DFT results

## wurtzite GaN (P63mc), lithium interstitial neighboring an iron-on-gallium substitution (Li_i–Fe_Ga), charge +1, spin 5/2, about Cs symmetry, nucleus: Ga with 4 N at 1.94 to 1.95 Å, 3.19 Å from the atom with the most spin, mean of 2 alike, the higher in isotropic coupling's size of 2 such
DD-PBE0 on HSE06 geometries results
⁶⁹Ga quadrupolar coupling constant CQ: -2.94 MHz
Voronoi spin population of the atom: 0.010 electrons

## β-Ga2O3, selenium-on-oxygen substitution (Se_O), charge +3, spin 1/2, on the O site with 3 Ga at a mean 1.91 Å, about C1 symmetry, nucleus: Ga with 5 O at 1.88 to 2.02 Å and 1 Se at 2.89 Å, 2.89 Å from the atom with the most spin
HSE results
remark: this charge is never the stable one
⁶⁹Ga quadrupolar coupling constant CQ: 19.5 MHz
quadrupole asymmetry parameter: 0.48
Voronoi spin population of the atom: 0.004 electrons
PAW-sphere s spin population of the atom: -0.001 electrons
PAW-sphere p spin population of the atom: -0.001 electrons
Nd↑ − Nd↓ in the atom's PAW sphere: 0.001 electrons